cluster of 4 Co atoms on a single layer of 1T-PtSe<sub>2</sub>, most stable horizontal arrangement
functional: r2SCAN+rVV10
remark: the flat form isn't level
shortest Co-Co bond length in the cluster: 2.27 Å
distance to the nearest surface Se atom: 2.26 Å
net atomic charge summed over the cluster, Bader method: 1.22 e
net Hirshfeld spin moment of the cluster: 8.2 μ_B
cluster adhesion energy referenced to the unrelaxed gas-phase cluster in its supported shape (positive means bound): 4.22 eV

supported Co_6 cluster on a graphene sheet, most stable horizontal arrangement
functional: r2SCAN+rVV10
shortest Co-Co bond length in the cluster: 2.29 Å
distance to the nearest surface C atom: 2.03 Å
net atomic charge summed over the cluster, Bader method: 1.49 e
net Hirshfeld spin moment of the cluster: 11.1 μ_B
cluster adhesion energy referenced to the unrelaxed gas-phase cluster in its supported shape (positive means bound): 1.15 eV